We ran LAK on r²SCAN geometries on an O atom (bonded to 1 In, 1 Ga and 1 Zn; 3.76 Å from the defect) at interstitial H (charge -1; as H on metal; nearest metals In at 1.9 Å, In at 2.0 Å, Zn at 3.3 Å, Zn at 3.3 Å and Ga at 3.3 Å) in a-InGaZnO4 (remark: such values missed their lab check; a learned potential made the glass; usually not the lowest form at this charge) and found that its nuclear quadrupole coupling constant C_Q of ¹⁷O is 5.75 MHz.

We ran r²SCAN+rVV10 on polar orthorhombic Hf0.75Zr0.25O2 (space group 29) with cation-site Al at 12.5% and compensating O vacancies on 3.12% of the O sublattice (stress-free, one quasi-random Hf21Zr7Al4O62 cell, single domain, axis 1 the long one and 3 along the polarization as counted from fluorite) (remark: not checked against measurements) and found that its e33 is -2.38 C m⁻², its e31 is -2.01 C m⁻², its e32 is -1.47 C m⁻², its e15 is -0.17 C m⁻² and its e24 is 0.58 C m⁻².

When layered hexagonal GaN doped with 16.7 cat% Y, held flat (clamped to the wurtzite phase's (0001) plane at 0% biaxial strain, one quasi-random Ga40Y8N48 cell) is calculated with r²SCAN+rVV10 (remark: not checked against measurements), the cell parameter a is 3.284 Å and the lattice parameter c is 5.136 Å.

When an O atom (bonded to 3 In; 2.43 Å from the defect) at an O vacancy holding two H (charge 0; as two H on metals; the missing O was bonded to 2 In and 2 Zn; nearest metals In at 2.1 Å, Zn at 2.2 Å, Zn at 2.3 Å, In at 2.3 Å and Zn at 3.3 Å) in indium zinc oxide (amorphous, 2 In per 1 Zn) is calculated with LAK on r²SCAN geometries (remark: such values missed their lab check; a learned potential made the glass), the nuclear quadrupole coupling constant C_Q of ¹⁷O is 3.97 MHz.

When the reaction O(surface) + Cl2(g) → 2 Cl(surface) + 1/2 O2(g) on chlorine-modified α-quartz SiO2(0001), obtained from the bare siloxane-terminated surface by replacing 3.5 O/nm² with 2 Cl apiece (1.44 nm² cell) is calculated with rev-vdW-DF2//r²SCAN+rVV10 (remark: not checked against measurements; a rebuilt layer, which a real surface needn't reach), the average ΔE of reaction over the coverage range from zero to the present coverage is 0.70 eV.

We ran LDA on layered hexagonal Al0.75Sc0.25N doped with 8.33 cat% Y, held flat (clamped to the wurtzite phase's (0001) plane at +1% biaxial strain, one quasi-random Al32Sc12Y4N48 cell) (remark: not checked against measurements) and found that its cell parameter a is 3.298 Å and its lattice parameter c is 4.441 Å.

We ran ωB97X-D3(BJ) on gaseous SeCl(OEt) (name: chloro(ethoxo)selenium) and found that its zero-point vibrational energy is 1.969 eV.

When the gas-phase oxidative addition of SiH2Cl2 to Ru(CO)3 to form Ru(SiH2Cl)Cl(CO)3 is calculated with PW6B95-D3(BJ)//ωB97X-D3(BJ) (remark: the same calculation in ωB97M-V missed its lab check on transition metals' reaction enthalpies), the Δ_rH(298 K) is -166.1 kJ/mol.

When the transition state of the gas-phase protolysis Pt(MeCp)(CH3)3 + HN(CH3)2 → Pt(N(CH3)2)(MeCp)(CH3)2 + CH4 (singlet path) is calculated with ωB97X-D3(BJ), the incipient H–C bond distance is 1.37 Å and the Mayer's bond order for the nascent hydrogen-carbon bond is 0.53.

When adsorbed F atom on the bare (10-10) surface of AlN (coverage 1.08 per nm²) is calculated with ωB97M-V//r²SCAN+rVV10 (remark: not checked against measurements), the energy of adsorption, negative when adsorption is favorable is -4.57 eV and the adsorption energy relative to ½ F2 is -3.76 eV.

When an In atom (bonded to 5 O; 2.94 Å from the defect) at interstitial H (charge +1; as a hydroxyl; nearest metals In at 2.7 Å, In at 2.7 Å, In at 2.9 Å, Ga at 2.9 Å and In at 3.0 Å) in indium gallium oxide (amorphous, 1 In per 1 Ga) is calculated with HSE06 on r²SCAN geometries (remark: such values missed their lab check, which had only other elements; a learned potential made the glass; the sign means little, as η is near 1), the C_Q (e²qQ/h) of ¹¹⁵In is 85 MHz.

We ran optB88-vdW//rev-vdW-DF2 on the surface reaction Al(CH3CH(CH2)CH3)3Cl(ads) + Rh(CO)2(ads) → Al(CH3CH(CH2)CH3)2Cl(ads) + Rh(CH3CH(CH2)CH3)(CO)2(ads) on RhAl(110) with Al/Rh termination (remark: this method puts whole depositions too far uphill; an adsorbate has partly split) and found that its reaction energy with each species adsorbed separately is -0.69 eV.

When a substitutional Y dopant in Si (charge 0, spin 1/2, about C1 symmetry, nucleus: Si with 4 Si at 2.35 to 2.36 Å, 5.32 Å from the atom with the most spin) is calculated with r²SCAN on HSE06 geometries (remark: sensitive to the k-mesh; the isotropic part lacks core polarization), the A_iso(²⁹Si) is -30.4 MHz and the anisotropic ²⁹Si hyperfine constant b (A∥ = a + 2b) is -3.44 MHz.

When tricarbonyl(trimethylenemethane)ruthenium adsorbed on a full inhibitor layer of (dimethylamino)trimethylsilane (bound by SiMe3(NMe2) → SiC5H14N* + ½ H2; 1.8 per nm²) on clean Pt(111) surface (1.67 nm² cell) is calculated with optB88-vdW//r²SCAN+rVV10 (remark: not checked against measurements; it binds more strongly between the inhibitors), the adsorption energy for molecular (undissociated) adsorption, negative if favourable is -0.65 eV.

When the reaction OH* + BuSH → SBu* + H2O (BuSH = butanethiol) on amorphous MoO3 with 4.1 OH per nm² (a model of molybdenum's native oxide) (1.46 nm² cell, gas at 10 Pa) is calculated with transition-state theory on rev-vdW-DF2//r²SCAN+rVV10 (remark: this method missed its lab check on sticking probabilities; one patch of a glass that a learned potential made; with estimated vibrations), the log10(k/s⁻¹) from the adsorbed state at 250 °C is 5.0.

When wurtzite GaN doped with Sc (25% of all cation sites), with the dopants filling adjacent c-planes in sequence (stress-free, Ga36Sc12N48 cell) is calculated with r²SCAN+rVV10, the Q_Bader(Sc), mean is 1.85 e, the Q_Bader(Ga), mean is 1.65 e and the Q_Bader(N), mean is -1.70 e.

We ran RPBE + dilute-defect thermodynamics on LuSi (Cmcm) (0.2 at.% excess Si) (remark: the same calculation in r2SCAN missed its lab check on diffusion in compounds) and found that its apparent activation energy of b-axis diffusion at 300 °C, Lu vacancy mechanism, formation plus migration is 3.34 eV, its effective activation energy for diffusion via Lu interstitials along the b axis at 300 °C (formation + migration) is 9.24 eV and its effective activation energy for diffusion via Si interstitials along the b axis at 300 °C (formation + migration) is 3.25 eV.

When dissociative electron capture by gaseous IrO2I2 to give IrO2I⁻ and atomic iodine is calculated with r²SCAN-D4//ωB97X-D3(BJ) (remark: not checked against measurements), the thermodynamic threshold energy at 0 K is -1.61 eV.

When SrPtIn (Pnma) (r2SCAN structure, axes b < a < c) is calculated with GGA-PBEsol, the G/A (ballistic) across (001) is 0.321 ×10¹⁵ S/m², the G/A (ballistic) across (100) is 0.352 ×10¹⁵ S/m², the G/A (ballistic) across (010) is 0.504 ×10¹⁵ S/m², the G/A (ballistic) across (110) is 0.491 ×10¹⁵ S/m², the G/A (ballistic) across (101) is 0.337 ×10¹⁵ S/m² and the G/A (ballistic) across (011) is 0.471 ×10¹⁵ S/m².

When a C atom (in C11H13Hf; bonded to 2 C and Hf, and to 2 Mo of the surface) of reacted HfCp2Me2 (split into C11H13Hf (on Mo) and CH3 (on Mo)) on clean Mo(110) surface (coverage 0.89 per nm²) is calculated with r²SCAN on r²SCAN+rVV10 geometries (remark: other products may be lower), the net Bader charge of the carbon atom in the ground state is -0.47 e, the final-state Bader charge of C, including the core-hole charge is -1.26 e and the ΔN_Bader of the adsorbate (core-hole state minus ground state, overestimates charge transfer) is 0.78.

When the Rh(001)/P4mm-BaTiO3(001)/Rh(001) junction in short circuit (17 cation planes thick, ending in BaO, fcc Rh strained to fit the film, abrupt single-domain model, at the interface that the polarization points toward) is calculated with r²SCAN+rVV10 (remark: not checked against measurements), the number of contacts per unit area between film Ba and electrode Rh atoms is 31.8 per nm², the smallest interatomic separation between film-side Ba and electrode-side Rh is 3.15 Å and the average contact length d_avg from barium in the film to rhodium in the electrode is 3.96 Å.

When surface-bound CH3CCH3 on silicon-terminated tetragonal WSi2(112) is calculated with rev-vdW-DF2, the net adsorbate charge (Bader partitioning of the electron density) is -1.08 e, the Δφ on adsorption at 1.24 nm² per adsorbate is -0.33 eV and the ω_max of the adsorbate (harmonic) is 3010 1/cm.

We ran transition-state theory on rev-vdW-DF2//r²SCAN+rVV10 on the reaction Hf(NMe2)4 → C8H23HfN4* + H* (by C-H scission; Hf(NMe2)4 = tetrakis(dimethylamido)hafnium) at a full inhibitor layer of CF3COOH (bound by CF3COOH → C2OF3* + O* + ½ H2; 3.4 per nm²), less one molecule per cell, on bare W(110) (1.48 nm² cell, gas at 10 Pa) (remark: not checked against measurements; with estimated vibrations) and found that its log10 of the reaction probability per surface collision at 250 °C is -0.2.

We ran a collision-limit estimate on r²SCAN-D4//PBE0-D3(BJ) on the gas-phase reaction Rh(acnac)3 → Rh(acnac)2 + acnac (acnac: 4-methylamino-3-penten-2-onato) (remark: not checked against measurements) and found that its maximum possible log10 k∞ at 200 °C, k∞ in s⁻¹ is -9.4, its maximum possible log10 k∞ at 300 °C, k∞ in s⁻¹ is -3.9 and its maximum possible log10 k∞ at 400 °C, k∞ in s⁻¹ is -0.1.

When near-interfacial V_O defect containing 2 added H atoms, a-Al2O3 on a-In3GaZn2O8 (0.4 Å into the amorphous In3GaZn2O8 from interface 1) is calculated with HSE (remark: one site in one model), the integrated spin density in charge state 0 is 0.00 μB.

When H at an interstitial site in Co (Fm-3m) (ferromagnetic, most stable site, H next to 6 Co, H taken from H2 gas) is calculated with PBEsol on rescaled RPBE geometries, the solution energy without ZPE correction is -0.09 eV and the dissolution energy with RPBE zero-point correction is -0.07 eV.

When gaseous C3F6 (name: hexafluoropropene) is calculated with ωB97M-V//ωB97X-D3(BJ) (remark: not checked against measurements), the vertical detachment energy of the anion is 2.04 eV.

We ran r²SCAN+rVV10 on free-standing rs-ZnO(110) (bulk space group Fm-3m, thickness of 7 cation layers) (bare) (remark: not checked against measurements; it may have no barrier to the lower form; only metastable) and found that its avg. bond length of surface O (CN = 4) is 2.08 Å and its average Bader charge on surface O atoms bonded to 4 cations is -1.23 e.

We ran r²SCAN + SOC + Boltzmann transport on alpha-Pt2Si (remark: the same calculation in r2SCAN missed its lab check) and found that its electron mean free path λ along a at 295 K, from the ρλ product and the phonon-limited resistivity is 32.1 nm, its electron mean free path in the c direction at 295 K, as the ρλ product over the electron-phonon resistivity is 14.8 nm, its λ_e along a (current-weighted, T = 295 K) is 36.0 nm and its current-weighted average electronic mean free path in the c direction at 295 K is 23.9 nm.

When one Ar atom in amorphous HfSiO4 is calculated with PBE0-D3(BJ) on r²SCAN+rVV10 geometries (remark: not checked against measurements; a learned potential made the glass), the solution energy at the most stable site (relative to the free gas, negative if bound, median of 5 cells) is -0.19 eV.

When gaseous OsF5 (name: osmium pentafluoride) is calculated with ωB97M-V//ωB97X-D3(BJ), the E(cation//cation) − E(cation//neutral) is -0.85 eV and the energy change of the anion on relaxation from the neutral geometry is -0.76 eV.

When a single Cu adatom on Ru(0001) with Sn in a quarter of its top layer is calculated with r²SCAN+rVV10 (remark: not checked against measurements; the slab's magnetism may be an artefact; the added element's arrangement is assumed), the hopping diffusion barrier E_hop along the lowest-barrier direction is 0.578 eV.